First-principles data

| Formula | Symmetry | Functional | Net moment [μB per atom] |
|---|---|---|---|
| cubic InOF | F-43m | r²SCAN | 0.00 |
| rhombohedral Gd4CO4 | R-3m | r²SCAN | 0.00 |
| monoclinic Cs2Zn3TeS3 | Cc | r²SCAN+rVV10 | 0.00 |
| trigonal SrCa2Bi2 | P-3m1 | r²SCANh | 0.00 |
| cubic Na4SiS4 | P-43m | r²SCAN+rVV10 | 0.00 |
| LiYb2Cl5 | C2/c | r²SCAN | 0.00 |
| monoclinic Rb9Cr2P4H5 | C2/m | r²SCAN+rVV10 | 0.00 |
| hexagonal Li7Pd | P-6m2 | r²SCAN | 0.00 |